Simulation summary

GGA-PBEsol gives the band of the Si-O stretch of O bonded to Ru and Si (mixed with the Si-O stretch of OH bonded to Si; the lower in wavenumber of 2 such; one mode per cell) at the reacting site after the step O-H* + O-Ru(C5H5)* → (O)2Ru* + CpH (earlier: RuCp2 binds at O-H and loses Cp as CpH) on amorphous SiO2 with 4.1 OH/nm² (lateral cell size 1.5 nm²) (remark: one small patch, and a learned potential made the glass; the product may have lower forms) a mean bond length ⟨r⟩ of the stretching bonds of 1.630 Å.
rev-vdW-DF2 gives the band of the Ge-H stretch of GeH bonded to three Si (one mode per cell) at the reacting site before the step H* + H* → H2(g) (at an adatom and the nearest rest atom (Si-H and Ge-H)) on otherwise clean Si(111)-2×2 with adatoms (lateral cell size 1.5 nm²) a mean bond length ⟨r⟩ of the stretching bonds of 1.555 Å.
rev-vdW-DF2 predicts that the band of the C-H stretch of CH3 bonded to N (the lower in wavenumber of 2 such; one mode per cell) at the reacting site after the step Hf(NEtMe)4 → Hf(NEtMe)3* + NEtMe* on clean (100) face of germanium with p(2×2)-ordered buckled dimers (lateral cell size 1.3 nm²) (remark: the product may have lower forms) has a mean bond length ⟨r⟩ of the stretching bonds of 1.114 Å.
r2SCAN+rVV10 gives the band of the symmetric W-O stretch of O bonded to Mo and two W (mixed with the Mo-O stretch of O bonded to Mo and two W; one mode per cell) at the reacting site before the step MoO2Cl* → MoO2* + Cl* (earlier: MoO2Cl2 dissociates at its bond to Cl) on pristine W(110) (lateral cell size 1.1 nm²) (remark: other bonds also changed, which the equation doesn't show) a mean bond length ⟨r⟩ of the stretching bonds of 2.073 Å, a k_∥ (Cartesian, interatomic, along the bond) of 7.1 eV/Å² and a relative contribution of the named vibration to the band of 69 %.
r2SCAN+rVV10 gives the band of the symmetric N-H stretch of NH2 bonded to Hf and Si (one mode per cell) at the reacting site after the step N-Hf(NH2)(NMe2)2* + NH3 → N-Hf(NH2)2(NMe2)* + HNMe2 (earlier: Hf(NMe2)4 binds at N-H and loses NMe2 as HNMe2, then NH3 replaces the grafted group's NMe2 with NH2, releasing HNMe2) on β-Si3N4(0001) with 6.0 NH2 and 6.0 NH per nm² (1.5 nm² cell) (remark: the product may have lower forms) a mean bond length ⟨r⟩ of the stretching bonds of 1.016 Å and a k_∥ (Cartesian, interatomic, along the bond) of 40.2 eV/Å².
GGA-PBEsol predicts that the band of the antisymmetric Si-C stretch of CH3 bonded to Si (mixed with the rock of CH3 bonded to Si; 2 modes per cell) at the reacting site after the step SiMe3(NMe2) → SiMe3* + NMe2* on pristine Cu(111) (lateral cell size 0.9 nm²) (remark: the product may have lower forms) has a mean bond length ⟨r⟩ of the stretching bonds of 1.897 Å.
GGA-PBEsol gives the band of the Zr-O stretch of OH bonded to Hf and Zr (one mode per cell) at the reacting site after the step O-HfCl3* + H2O → O-HfCl2(OH)* + HCl (earlier: HfCl4 binds at O-H and loses Cl as HCl) on hydroxylated monoclinic ZrO2(-111), with 4.5 bridging OH per nm² (1.3 nm² cell) (remark: the product may have lower forms) a mean bond length ⟨r⟩ of the stretching bonds of 2.173 Å.
r2SCAN+rVV10 gives the band of the Al-O stretch of OH bonded to two Al (3 modes per cell) at the reacting site after the step O-H* + HfI4 → O-HfI3* + HI on hydroxyl-covered (0001) face of alpha-Al2O3 with 15.3 bridged OH groups/nm² (lateral cell size 1.4 nm²) (remark: the product may have lower forms) a mean bond length ⟨r⟩ of the stretching bonds of 1.806 Å and a k_∥ (Cartesian, interatomic, along the bond) of 11.6 eV/Å².